DFT results

compound & system & functional & remark & result \\
\hline
unmodified copper (111) & ordered monolayer of the sulfonic acid C6H6O3S (R-SO3H → RSO3* + ½ H2, R = phenyl), packing density 5.21 molecules/nm², 2 per supercell & rev-vdW-DF2 & - & average number of bonds to the surface 2.5 per molecule; avg. bond length, adsorbate O to substrate Cu 2.06 Å \\
unmodified gold (111) & ordered monolayer of the thiol C7H8S (R-SH → RS* + ½ H2, R = benzyl), packing density 4.58 molecules/nm², 2 per supercell & rev-vdW-DF2 & without the metal adatoms that real thiolates bind; without the herringbone reconstruction & average number of bonds to the surface 2 per molecule; avg. bond length, adsorbate S to substrate Au 2.49 Å \\
unmodified ruthenium (0001) & ordered monolayer of the carboxylic acid C7H6O2 (R-COOH → RCOO* + ½ H2, R = phenyl), packing density 3.17 molecules/nm², 1 per supercell & rev-vdW-DF2 & - & average number of bonds to the surface 2 per molecule; avg. bond length, adsorbate O to substrate Ru 2.09 Å \\
pristine anatase TiO$_{2}$(101) & ordered monolayer of the phosphonic acid C2H7O3P (R-PO(OH)2 → RPO3H* + H*, R = ethyl, H* on a surface anion), packing density 3.45 molecules/nm², 2 per supercell & rev-vdW-DF2 & - & average number of bonds to the surface 1.5 per molecule; avg. bond length, adsorbate O to substrate Ti 2.00 Å \\
bare Mo(110) & ordered monolayer of the carboxylic acid C7H6O2 (R-COOH → RCOO* + ½ H2, R = phenyl), 4.09 molecules per nm², 2 per cell & rev-vdW-DF2 & a carboxylate has bent over, and binds through its carbon too & average number of bonds to the surface 6 per molecule; avg. bond length, adsorbate O to substrate Mo 2.18 Å; avg. bond length, adsorbate C to substrate Mo 2.52 Å \\
(001) face of bare monoclinic WO$_{3}$ & ordered monolayer of the thiol C6H6S (R-SH → RS* + H*, R = phenyl, H* on a surface anion), packing density 3.69 molecules/nm², 2 per supercell & rev-vdW-DF2 & protons moved, so the layer isn't quite the equation's product & average number of bonds to the surface 1 per molecule; avg. bond length, adsorbate S to substrate W 2.83 Å \\
pristine (111) face of Cu$_{2}$O & ordered monolayer of the thiol C2H6S (R-SH → RS* + H*, R = ethyl, H* on a surface anion), packing density 4.84 molecules/nm², 3 per supercell & rev-vdW-DF2 & a non-stoichiometric surface may be more stable; the molecules pull a cation off the surface, and may etch it & average number of bonds to the surface 2 per molecule; avg. bond length, adsorbate S to substrate Cu 2.16 Å \\
Si(111), with one H on each top Si atom & ordered monolayer of the alkene C4H8 (Si-H* + R-CH=CH2 → Si-CH2CH2R*, R = ethyl), 5.21 molecules per nm², 2 per cell & rev-vdW-DF2 & - & average number of bonds to the surface 1 per molecule; avg. bond length, adsorbate C to substrate Si 1.92 Å \\
(-111) face of bare monoclinic HfO$_{2}$ & ordered monolayer of the thiol C6H6S (R-SH → RS* + H*, R = phenyl, H* on a surface anion), packing density 2.29 molecules/nm², 1 per supercell & rev-vdW-DF2 & - & average number of bonds to the surface 2 per molecule; avg. bond length, adsorbate S to substrate Hf 2.78 Å \\
bare (0001) surface of α-Al$_{2}$O$_{3}$ & ordered monolayer of the phosphonic acid C12H11O3P (R-PO(OH)2 → RPO3H* + H*, R = biphenyl-4-yl, H* on a surface anion), packing density 3.41 molecules/nm², 2 per supercell & rev-vdW-DF2 & protons moved, so the layer isn't quite the equation's product; includes a rearrangement of the surface & average number of bonds to the surface 2.5 per molecule; avg. bond length, adsorbate O to substrate Al 1.90 Å \\
pristine (100) face of TiN & ordered monolayer of the thiol C12H10S (R-SH → RS* + ½ H2, R = biphenyl-4-yl), packing density 4.48 molecules/nm², 2 per supercell & rev-vdW-DF2 & - & average number of bonds to the surface 2 per molecule; avg. bond length, adsorbate S to substrate Ti 2.61 Å \\
unmodified silver (111) & ordered monolayer of the thiol C6H6S (R-SH → RS* + ½ H2, R = phenyl), packing density 3.47 molecules/nm², 1 per supercell & rev-vdW-DF2 & without the metal adatoms that real thiolates bind & average number of bonds to the surface 2 per molecule; avg. bond length, adsorbate S to substrate Ag 2.51 Å \\
bare Ta(110) & ordered monolayer of the phosphonic acid C6H7O3P (R-PO(OH)2 → RPO3H* + ½ H2, R = phenyl), 4.35 molecules per nm², 2 per cell & rev-vdW-DF2 & - & average number of bonds to the surface 2 per molecule; avg. bond length, adsorbate O to substrate Ta 2.15 Å \\
unmodified cobalt (0001) & ordered monolayer of the amine C6H7N (R-NH2 → RNH2*, R = phenyl), packing density 3.17 molecules/nm², 1 per supercell & rev-vdW-DF2 & - & average number of bonds to the surface 1 per molecule; length of the bond between the molecule's nitrogen atom and the surface cobalt atom 2.14 Å \\